Simulation summary

[B2GP-PLYP-D3(BJ)//ωB97X-D3(BJ)] gas-phase dissociative electron attachment e⁻ + ZrCl2(NMe2) → ZrCl(NMe2) + Cl⁻ (remark: not checked against measurements; a ground state's spin is unsure): thermochemical threshold Eth(0 K) = 1.98 eV